Within r²SCAN+rVV10, a surface Ru atom (bonded to 9 Ru, and to O of the adsorbate; 1.2 Å below the adsorbate-free surface's top heavy atom) beside intact adsorbed Si(nPr)(OMe)3 on Ru(0001) with a quarter monolayer of atomic oxygen adsorbed at hcp hollows in a (2×2) arrangement (adsorption density 0.57 nm⁻²) is found to have a shortest Ru–Ru bond of 2.58 Å, a maximum Ru–Ru bond length of 2.73 Å and a ruthenium–oxygen bond distance to the adsorbate of 2.33 Å.